Within DFT-PBEsol, the I2 stacking fault on (0 0 0 1) with displacement vector 1/3[1 0 -1 0] in hcp Ru (remark: not checked against measurements) is found to have a stacking fault energy of 0.664 J/m². the intrinsic stacking fault on (1 1 1) with displacement vector 1/6[1 1 -2] in fcc Ir was studied in RPBE (remark: not checked against measurements), where its stacking fault energy equals 0.359 J/m². the intrinsic stacking fault on (1 1 1) with displacement vector 1/6[1 1 -2] in fcc Cu was studied in DFT-r2SCAN (remark: not checked against measurements), where its stacking fault energy equals 0.051 J/m². Within RPBE, the extrinsic stacking fault on (1 1 1) with displacement vector 1/6[1 1 -2] on each of two planes in fcc Al (remark: not checked against measurements) is found to have a stacking fault energy of 0.109 J/m². the superlattice extrinsic stacking fault on (1 1 1) with displacement vector 1/3[-1 -1 2] on each of two planes in L12 Al3Sc was studied in RPBE (remark: not checked against measurements), where its stacking fault energy equals 0.127 J/m². the superlattice extrinsic stacking fault on (1 1 1) with displacement vector 1/3[-1 -1 2] on each of two planes in L12 Al3Lu was studied in DFT-PBEsol (remark: not checked against measurements), where its stacking fault energy equals 0.098 J/m².